At the GGA-PBE level, a neutral missing In atom in ordered In₀.₂₅Al₀.₇₅N (P3m1) (32-atom simulation cell, with respect to the elemental phases) shows a formation energy of 5.00 eV.

At the PBE+D3(BJ) level, neutral Li at an interstitial site in Se (selenium) (P3₁21) (27-atom simulation cell, with respect to the elemental phases) shows a formation energy of -0.59 eV.

At the GGA-PBEsol level, neutral Ge on the Si site in SiGe₅ (I4̄m2) (in the germanium-rich limit, using a cell of 30 atoms) shows a formation energy of 0.00 eV.

According to optB88-vdW, neutral S on the Se site in HfSn₂S₅Se (P3m1) (36-atom simulation cell, with respect to the elemental phases) (remark: doubtful: it includes the strain energy of another functional's geometry) has a formation energy of -0.44 eV.

According to r²SCAN, a neutral Hf-on-Zr antisite (site 2 of 2) in HfZr3O8 (Pmm2) (24-atom cell, from the pure elements) (remark: doubtful) has a formation energy of -0.30 eV.

According to SevenNet-0 (machine-learned potential), neutral H at an interstitial site in YAl₃O₆ (R3) (40-atom simulation cell, with respect to the elemental phases) has a formation energy of 2.65 eV.

At the GGA-PBEsol level, a neutral missing Ga atom in Cu₂InGaO₄ (C2/m) (32-atom simulation cell, with respect to the elemental phases) shows a formation energy of 5.70 eV.

According to GGA-PBE, a neutral missing F atom (next to 2 Mg and 1 Zn) in ordered Mg₀.₅Zn₀.₅F₂ (Cmmm) (-2% biaxial strain in the (001) plane ({001} in the parent tetragonal cell), 24-atom supercell, referenced to the pure elements) has a formation energy of 5.81 eV.

According to optB88-vdW, a neutral Se self-interstitial in Hf₂TiSe₆ (C2/m) (27-atom simulation cell, with respect to the elemental phases) (remark: doubtful: it includes the strain energy of another functional's geometry) has a formation energy of 1.89 eV.

According to PET-OMAD-S (machine-learned potential), a neutral missing Ta atom in TaNbN (P3m1) (27-atom simulation cell, with respect to the elemental phases) has a formation energy of 2.55 eV.

According to GGA-PBEsol, neutral N at an interstitial site in hexagonal close-packed osmium (biaxially strained by +1.5% in the (0001) plane, supercell of 36 atoms, pure-element chemical potentials) has a formation energy of 2.82 eV.

At the PET-OMat-S+D3(BJ) (machine-learned potential) level, a neutral S interstitial in WSSe (P-6m2) (36-atom cell, from the pure elements) shows a formation energy of 1.53 eV.

At the WC level, a neutral missing In atom (site 1 of 4) in In₄TeSe₂S (P3m1) (32-atom simulation cell, with respect to the elemental phases) (remark: doubtful: it includes the strain energy of another functional's geometry) shows a formation energy of 2.84 eV.

At the GGA-PBEsol level, neutral In on the Al site in InGaAl₂Sb₄ (I4̄2m) (32-atom simulation cell, with respect to the elemental phases) shows a formation energy of 0.13 eV.

At the GGA-PBEsol level, neutral Au on the Cu site (next to 12 Cu) in AuCu₃ (P6̄m2) (in the gold-rich limit, using a cell of 36 atoms) shows a formation energy of -0.21 eV.

According to DFT-LDA, a neutral C interstitial in Ti3Co3Ge2Si (P3) (27-atom cell, from the pure elements) (remark: doubtful: it includes the strain energy of another functional's geometry) has a formation energy of 0.59 eV.